Relaxed structures from a DFT study of the aqueous cleavage of the W-O bond of WO2(OH)-OWO2OH (a cluster model of WO3) by HF; 2 further explicit waters

They can include metastable forms and fragments. Learned potentials proposed many of the starting structures.

The products' complex (1 F, 7 H, 9 O and 2 W atoms, singlet), relaxed in B3LYP-D4 in a continuum of water:
19
pbc="F F F"
O -1.581 -1.978 -0.874
W -0.775 -2.81 0.435
O -1.369 -2.106 2.07
O 1.061 -2.574 0.244
O -1.159 -4.496 0.372
W 0.414 1.38 0.608
O 1.592 2.282 1.495
O -0.39 0.411 1.803
O 1.198 2.436 -1.289
F -0.882 2.798 0.443
O -0.977 0.673 -1.07
O 1.515 -0.029 -0.15
H 1.337 -1.618 0.058
H -1.208 -0.292 -1.049
H 0.686 2.284 -2.101
H -1.177 -1.134 2.15
H -1.817 1.156 -1.141
H 1.322 3.398 -1.222
H 2.211 0.217 -0.782

An intermediate (1 F, 7 H, 9 O and 2 W atoms, singlet), relaxed in B3LYP-D4 in a continuum of water:
19
pbc="F F F"
O -1.3 -0.089 2.146
W 0.442 -0.149 2.158
O 1.023 -1.914 1.958
O 1.02 0.449 3.68
O 1.014 0.921 0.756
W 0.579 1.877 -0.887
O 2.176 1.962 -1.541
O 0.322 3.456 -0.231
O 0.262 -0.244 -1.629
F -0.391 2.106 -2.531
O 0.09 -2.673 -0.392
O -1.633 1.381 -0.272
H -1.733 0.861 0.556
H 0.204 -1.078 -1.095
H 0.683 -2.358 1.123
H 0.596 -3.328 -0.902
H -0.822 -3.01 -0.375
H -2.176 2.176 -0.151
H -0.357 -0.348 -2.37

An intermediate (1 F, 7 H, 9 O and 2 W atoms, singlet), relaxed in B3LYP-D4 in a continuum of water:
19
pbc="F F F"
O 1.429 0.066 2.197
W 0.196 1.255 1.345
O 1.217 2.574 0.891
O -0.824 1.911 2.581
O -0.894 1.04 -0.203
W -0.575 0.373 -1.978
O 0.116 1.794 -2.689
O -2.191 0.32 -2.589
O -0.726 -1.603 -0.839
F 0.264 -0.901 -3.15
O -1.037 -0.857 1.74
O 1.49 0.055 -0.814
H 2.252 0.559 -1.144
H -1.31 -2.283 -1.21
H -1.971 -0.714 1.968
H 2.37 0.176 1.986
H -0.67 -1.401 2.458
H 1.798 -0.857 -0.674
H -0.935 -1.509 0.123

An intermediate (1 F, 7 H, 9 O and 2 W atoms, singlet), relaxed in B3LYP-D4 in a continuum of water:
19
pbc="F F F"
O -1.736 1.567 -0.369
W -2.307 0.245 0.623
O -3.903 0.706 1.088
O -2.706 -1.327 -0.395
O -0.227 -0.79 0.071
W 1.639 -0.301 0.459
O 2.305 -1.857 0.799
O 1.287 0.383 2.013
O 0.927 1.539 -0.68
F 3.276 0.618 0.065
O -1.488 0.214 2.327
O 1.827 -0.862 -1.77
H -3.643 -1.564 -0.495
H -0.056 1.679 -0.616
H 1.682 -0.143 -2.408
H -0.51 0.291 2.402
H -0.373 -1.48 -0.599
H 2.65 -1.306 -2.035
H 1.357 2.387 -0.48

The reactants' complex (1 F, 7 H, 9 O and 2 W atoms, singlet), relaxed in B3LYP-D4 in a continuum of water:
19
pbc="F F F"
O -0.467 -2.034 -1.87
W -0.176 -0.456 -1.244
O -1.756 0.107 -0.725
O 0.048 0.426 -2.925
O 0.457 -0.97 0.568
W 0.158 -0.4 2.303
O 0.388 1.327 2.294
O 1.305 -1.119 3.386
O -1.572 -0.827 2.898
F -3.327 0.307 1.133
O 0.635 1.628 -0.558
O 2.084 -0.658 -1.472
H 0.203 1.385 -2.943
H -2.323 -0.394 2.426
H -2.711 0.24 0.35
H 0.558 1.782 0.409
H 1.568 1.791 -0.775
H 2.52 -1.298 -0.884
H 2.405 -0.838 -2.372
